Formula	Symmetry	System	Theory	RMS displacement of Au along one axis at 298 K (r2SCAN) [angstrom]
Ta-Pd-Au compound TaPdAu	Pnma	element: Au	r2SCAN, harmonic	0.064